{"compound": "BaCu₂O₃", "space_group": "#65", "method": "r2SCAN+rVV10", "formation energy from the elements [eV per atom]": -1.53}